Computed values

Q: What does PET-OMat-S (machine-learned potential) give for rhombohedral GaBNAs (R3m, rhombohedral)?
A: The formation energy is -0.3 eV/atom.